Calculations on Mn substituting for Mo at the coincidence interface of tetragonal MoSi2(110) with Ta-terminated WC-type TaN(0001) (one solute atom per 0.71 nm², matched at 4:9 surface cells, rotated by 0.1°, TaN strained by 2.8% and 2.5%) with r2SCAN (remark: not checked against measurements; an idealized interface, with no sites tried inside the TaN; the host has moments that may be an artifact; the conductor would break within itself first) yield a FS segregation energy on the TaN side of the fracture with respect to substitutional solute in bulk MoSi2 (negative favors segregation) of 0.07 eV. Calculations on W substituting for Si at the coincidence interface of tetragonal MoSi2(110) with Ti-terminated TiN(111) (Γ = 1/0.71 atoms/nm², 4:9 interface supercell, twisted by 0.1°, TiN lattice strained 0.9% and 0.6%) with r2SCAN (remark: not checked against measurements; an idealized interface, with no sites tried inside the TiN; the conductor would break within itself first) yield a FS segregation energy on the TiN side of the fracture with respect to substitutional solute in bulk MoSi2 (negative favors segregation) of 0.29 eV. Calculations on P substituting for Mo at the coincidence interface of tetragonal MoSi2(110) with Ru(0001) (one solute per 1.24 nm² of interface, lattice-matched at 7:19 surface cells with a 4.2° twist, mismatch strain of 1.6% and 1.3% taken up by Ru) with r2SCAN (remark: not checked against measurements; an idealized interface, with no sites tried inside the Ru; the conductor would break within itself first) yield an E_seg,FS (substitutional site in bulk MoSi2, solute on the MoSi2 fracture surface, negative if favourable) of -4.80 eV.